With PBE0-D3(BJ), we obtain for gaseous Sr(MeCp)2 a shortest centre–ligand Sr–C bond length of 2.767 Å, an upper end of the range of central Sr to ligand C distances of 2.779 Å, an IAO charge on the central Sr of 1.91 e and a net Bader charge on the Sr center of 1.52 e.